Task: estimate the r2SCAN meta-GGA result for Ge1 Ir1 La1 Si2 (space group I4mm).
Answer: optical dielectric constant (real part, 633 nm) 0.36 and ε$_2$ at 633 nm 22

Task: estimate the r2SCAN meta-GGA result for B1 C1 Rh1 Y1 (space group P4/nmm).
Answer: optical dielectric constant (real part, 633 nm) -0.96 and ε$_2$ at 633 nm 13

Task: estimate the r2SCAN meta-GGA result for Ru4 Si1 V3 (space group R$\bar{3}$m).
Answer: optical dielectric constant (real part, 633 nm) 16 and ε$_2$ at 633 nm 43

Q: What does r2SCAN meta-GGA give for Cu1 Ge3 Ni4 Y2 (space group P$\bar{4}$m2)?
A: The optical dielectric constant (real part, 633 nm) is -4.5 and the ε$_2$ at 633 nm is 17.

Q: What does r²SCAN+rVV10 give for Sr3Au4Bi4 (space group Immm)?
A: The optical dielectric constant (real part, 633 nm) is 6.0 and the ε$_2$ at 633 nm is 17.

Q: What does r2SCAN meta-GGA give for Ca4 Ru1 Zn1 (space group C2/c)?
A: The optical dielectric constant (real part, 633 nm) is -9.4 and the ε$_2$ at 633 nm is 12.

Q: What does r2SCAN meta-GGA give for YAu8Al4 (space group I4/mmm)?
A: The optical dielectric constant (real part, 633 nm) is -11 and the ε$_2$ at 633 nm is 18.

Q: What does r2SCAN meta-GGA give for Ba2Ag4GaSn3 (space group P-4m2)?
A: The optical dielectric constant (real part, 633 nm) is -6.6 and the ε$_2$ at 633 nm is 9.9.

Task: estimate the r2SCAN meta-GGA result for Sr2ScPt7P3 (space group I-4m2).
Answer: optical dielectric constant (real part, 633 nm) -2.3 and ε$_2$ at 633 nm 19

Q: What does r2SCAN meta-GGA give for Co1 Pd3 Pt4 (space group I4/mmm)?
A: The optical dielectric constant (real part, 633 nm) is -19 and the ε$_2$ at 633 nm is 23.

Q: What does r2SCAN meta-GGA give for Mg8Pt2Si (space group Immm)?
A: The optical dielectric constant (real part, 633 nm) is -4.6 and the ε$_2$ at 633 nm is 17.

Q: What does r2SCAN meta-GGA give for Ta2WMn (space group Fm-3m)?
A: The optical dielectric constant (real part, 633 nm) is 8.8 and the ε$_2$ at 633 nm is 23.